Calculations on CF2 on the clean W-terminated WC(0001) surface (not dissociated, surface concentration 1.14E14 cm-2) with rev-vdW-DF2 (remark: at best metastable, as a reacted form is lower in r2SCAN+rVV10) yield a minimum C-W distance between adsorbate C and surface W of 2.10 Å.

Calculations on acetylacetone (enol) adsorbed on bare tetragonal W2N(001), of the β-Mo2N type (coverage 0.68 per nm², intact) with r²SCAN+rVV10 (remark: the surface is metastable, as it has a lower form) yield a minimum C-W distance between adsorbate C and surface W of 2.22 Å, a minimum O-W distance between adsorbate O and surface W of 2.04 Å, a largest Δr(C–O) upon adsorption of 0.209 Å, a largest change in d(C–C) from the free to the adsorbed molecule of 0.118 Å and a largest Δr(O–H) upon adsorption of -0.027 Å.